{"formula": "Si-doped Σ17(530)[001] symmetric tilt grain boundary in bcc Mo", "case": "substitutional at Mo site, 3.46 solute atoms/nm²", "xc": "LAK + Landauer transport", "remark": "the same calculation in r2SCAN missed its lab check on pure metals' clean boundaries; may not be converged", "specific resistance added to the clean boundary's [fΩ m²]": -0.052, "specific resistance [fΩ m²]": 0.885, "mean electron reflection probability [%]": 50.6, "Landauer conductance per area [×10¹⁵ S/m²]": 0.5717}
{"formula": "Si solute at the (112̄2)[11̄00] STGB in hcp Ru", "case": "substitutional at Ru site, 4.23 solute atoms/nm²", "xc": "r2SCAN + Landauer transport", "remark": "this method missed its lab check on pure metals' clean boundaries; may not be converged", "specific resistance added to the clean boundary's [fΩ m²]": 0.34, "specific resistance [fΩ m²]": 0.732, "mean electron reflection probability [%]": 55.1, "Landauer conductance per area [×10¹⁵ S/m²]": 0.7534}
{"formula": "Ti at the Σ5 (310)[001] symmetric tilt grain boundary in fcc Cu", "case": "substituting for Cu, 4.95 solute atoms per nm²", "xc": "LAK + Landauer transport", "remark": "the same calculation in r2SCAN missed its lab check on pure metals' clean boundaries; may not be converged", "specific resistance added to the clean boundary's [fΩ m²]": 0.401, "specific resistance [fΩ m²]": 0.558, "mean electron reflection probability [%]": 38.9, "Landauer conductance per area [×10¹⁵ S/m²]": 0.6974}
{"formula": "tungsten impurity at the Σ5 (210)[001] symmetric tilt boundary in fcc iridium", "case": "substitutional at Ir site, 3.03 solute atoms/nm²", "xc": "LAK + Landauer transport", "remark": "the same calculation in r2SCAN missed its lab check on pure metals' clean boundaries; may not be converged", "specific resistance added to the clean boundary's [fΩ m²]": 0.215, "specific resistance [fΩ m²]": 0.700, "mean electron reflection probability [%]": 58.5, "Landauer conductance per area [×10¹⁵ S/m²]": 0.8363}
{"formula": "CsCl-type RuAl Σ3 (112)[11̄0] symmetric tilt boundary with Ru replacing Al", "case": "solute coverage 1.15 atoms/nm²", "xc": "LAK + Landauer transport", "remark": "the same calculation in r2SCAN missed its lab check on pure metals' clean boundaries; may not be converged", "specific resistance added to the clean boundary's [fΩ m²]": 0.183, "specific resistance [fΩ m²]": 0.880, "mean electron reflection probability [%]": 54.5, "Landauer conductance per area [×10¹⁵ S/m²]": 0.6201}
{"formula": "B at the Σ5(001) twist GB in fcc Rh", "case": "interstitial, 2.77 solute atoms/nm²", "xc": "r2SCAN + Landauer transport", "remark": "this method missed its lab check on pure metals' clean boundaries; the solute changed the boundary's structure; the functionals differ widely on the added resistance; may not be converged", "specific resistance added to the clean boundary's [fΩ m²]": 0.027, "specific resistance [fΩ m²]": 0.425, "mean electron reflection probability [%]": 50.3, "Landauer conductance per area [×10¹⁵ S/m²]": 1.183}
{"formula": "CsCl-type NiAl Σ3 (111)[11̄0] symmetric tilt boundary with Cl replacing Al", "case": "solute coverage 1.76 atoms/nm²", "xc": "r2SCAN + Landauer transport", "remark": "this method missed its lab check on pure metals' clean boundaries; may not be converged", "specific resistance added to the clean boundary's [fΩ m²]": 0.447, "specific resistance [fΩ m²]": 1.15, "mean electron reflection probability [%]": 55.3, "Landauer conductance per area [×10¹⁵ S/m²]": 0.4827}